DFT results

Calculations on Y4PdGe3 [Pmm2] with r²SCAN yield a states at the Fermi level per eV per atom of its element (Y 4d) of 0.81, a states at the Fermi level per eV per atom of its element (Pd 4d) of 0.15, a states at the Fermi level per eV per atom of its element (Ge 4s) of 0.010 and a states at the Fermi level per eV per atom of its element (Ge 4p) of 0.40.
With r²SCAN, we obtain for W$_3$NiP$_4$ [Pm] a states at the Fermi level per eV per atom of its element (W 5d) of 1.02, a states at the Fermi level per eV per atom of its element (Ni 3d) of 0.66 and a states at the Fermi level per eV per atom of its element (P 3p) of 0.15.